Simulation summary

Compound; Theory; Distance to the nearest Zn atom (at the easiest hop's saddle) [Å]; Height above the clean surface's outermost atom (at the easiest hop's saddle) [Å]; Bader charge (at the easiest hop's saddle) [e]; Magnitude of its Hirshfeld spin moment (at the easiest hop's saddle) [μB]
B adatom on Zn(0001); r2SCAN+rVV10; 1.96; 0.86; -0.52; 0.00